{"formula": "AgCu(NH3)4(SCN)3", "sg": "C2/m, no. 12", "xc": "r²SCAN+rVV10 shifted to the HSE06 gap", "refractive index at long wavelengths": 1.81, "electronic permittivity": 3.26, "refractive index at 589 nm": 1.84, "birefringence at long wavelengths": 0.270, "birefringence at 589 nm": 0.293, "Abbe number": 31}
{"formula": "Cl6LiNaSb", "sg": "P-31c, no. 163", "xc": "r²SCAN+rVV10 shifted to the HSE06 gap", "refractive index at long wavelengths": 1.91, "electronic permittivity": 3.64, "refractive index at 589 nm": 2.00, "birefringence at long wavelengths": 0.027, "birefringence at 589 nm": 0.032, "onset of direct absorption at 1 per μm [eV]": 2.68}
{"formula": "NiSeO3·2H2O", "sg": "P21/c", "xc": "r²SCAN+U shifted to the HSE06 gap", "refractive index at long wavelengths": 1.74, "electronic permittivity": 3.04, "refractive index at 589 nm": 1.77, "birefringence at long wavelengths": 0.080, "birefringence at 589 nm": 0.086, "Abbe number": 43, "expt.": "refractive index 1.744 (ahlfeldite, at 589 nm, single value)"}
{"formula": "C32H32N6O2", "sg": "P-1, no. 2", "xc": "r²SCAN+rVV10 shifted to the HSE06 gap", "refractive index at long wavelengths": 1.75, "electronic permittivity": 3.07, "refractive index at 589 nm": 1.80, "birefringence at long wavelengths": 0.159, "birefringence at 589 nm": 0.176, "Abbe number": 23}
{"formula": "Am2O5Ra3Te", "sg": "Pmmm, no. 47", "xc": "r²SCAN shifted to the HSE06 gap", "refractive index at long wavelengths": 2.10, "electronic permittivity": 4.42, "refractive index at 589 nm": 2.17, "birefringence at long wavelengths": 0.060, "birefringence at 589 nm": 0.076, "onset of direct absorption at 1 per μm [eV]": 3.09}
{"formula": "O7RaRb2Ta2", "sg": "I4/mmm, no. 139", "xc": "r²SCAN shifted to the HSE06 gap", "refractive index at long wavelengths": 1.98, "electronic permittivity": 3.94, "refractive index at 589 nm": 2.03, "birefringence at long wavelengths": 0.038, "birefringence at 589 nm": 0.036, "Abbe number": 31}
{"formula": "CrSe6Tb3", "sg": "Pnnm, no. 58", "xc": "r²SCAN shifted to the HSE06 gap", "refractive index at long wavelengths": 3.06, "electronic permittivity": 9.34, "refractive index at 589 nm": 3.46, "birefringence at long wavelengths": 0.082, "birefringence at 589 nm": 0.230, "onset of direct absorption at 1 per μm [eV]": 1.42}
{"formula": "AgLaSe2", "sg": "P-421m, no. 113", "xc": "r²SCAN+rVV10 shifted to the HSE06 gap", "refractive index at long wavelengths": 2.66, "electronic permittivity": 7.06, "refractive index at 589 nm": 2.94, "birefringence at long wavelengths": 0.104, "birefringence at 589 nm": 0.099, "onset of direct absorption at 1 per μm [eV]": 2.39}